compound	theory	remark	result
the gas-phase reaction ZrCpF3 → ZrCpF2 + F	a collision-limit estimate on r²SCAN-D4//PBE0-D3(BJ)	not checked against measurements	upper bound on log10(k∞/s⁻¹) at 200 °C -52.0; upper bound on log10(k∞/s⁻¹) at 300 °C -40.0; upper bound on log10(k∞/s⁻¹) at 400 °C -31.6
gas-phase reaction WCl4(NMe2)2 → WCl3(NMe2)2 + Cl	a collision-limit estimate on ωB97M-V//PBE0-D3(BJ)	not checked against measurements; unsure, as CCSD(T) disagrees	upper bound on log10(k∞/s⁻¹) at 400 °C -0.1